Formula  System  Theory  Remark  Infrared intensity (per cell, field normal to the surface) [km/mol]
α-cristobalite SiO2(101) with 4.9 single silanols per nm²  band of the bend of HfH bonded to four O (one mode per cell) at the reacting site after the step O-Hf(OMe)3* → O-HfH(OMe)2* + H2C=O (earlier: Hf(OMe)4 monomer binds at O-H and loses OMe as MeOH), 1.6 nm² cell  r2SCAN+rVV10  not checked against measurements; the product may have lower forms  0.2
hydroxylated m-HfO2(001) with 7.6 bridging OH/nm²  band of the bend of OH bonded to two Hf (the 2nd highest in wavenumber of 4 such; one mode per cell) at the reacting site after the step O-H* + MoO2Cl2 → O-MoO2Cl* + HCl, A_cell = 1.1 nm²  DFT (PBEsol)  not checked against measurements; the product may have lower forms  0.2